DFT results

Task: estimate the HSE06 result for interstitial Ta in wurtzite AlN in P63mc (charge +5).
Answer: on-site IFC of Ta (softest axis) 35.4 eV/Å², middle eigenvalue of the on-site force-constant matrix of Ta 35.4 eV/Å² and Ta self-force constant along the stiffest principal axis 40.9 eV/Å²

Q: What does PBEsol give for a tantalum-for-gallium substitution in GaP (neutral, 2 unpaired electrons) (remark: from a small supercell, whose images affect the defect strongly)?
A: The isotropic on-site force constant of Ta is 17.7 eV/Å².

Q: What does PBEsol give for a tantalum-for-gallium substitution in GaN (charge +2) (remark: from a small supercell, whose images affect the defect strongly)?
A: The on-site IFC of Ta (softest axis) is 35.0 eV/Å², the middle eigenvalue of the on-site force-constant matrix of Ta is 39.2 eV/Å² and the Ta self-force constant along the stiffest principal axis is 39.2 eV/Å².

Q: What does PBEsol give for Ta on Si's site in zinc-blende GeSi in F-43m (ordered model, charge +1, Ta relaxed off the site, like an interstitial beside a vacancy) (remark: from a small supercell, whose images affect the defect strongly; the force constants are rough)?
A: The on-site IFC of Ta (softest axis) is 12.6 eV/Å², the middle eigenvalue of the on-site force-constant matrix of Ta is 15.8 eV/Å² and the Ta self-force constant along the stiffest principal axis is 17.4 eV/Å².